hexagonal LaPPd (No. 194) | PBE | average volume per atom: 21 Å^3/atom
MgCrB4 (P6/mmm) | r2SCAN | average volume per atom: 9 Å^3/atom